First-principles data

| formula | symmetry | theory | alloy formation enthalpy from the Cm parent compounds Ga6Al2As7Sb and Ga6In2As7Sb [meV per atom] |
|---|---|---|---|
| Ga6AlInAs7Sb | Cm | DFT (PBEsol) | 1.417 |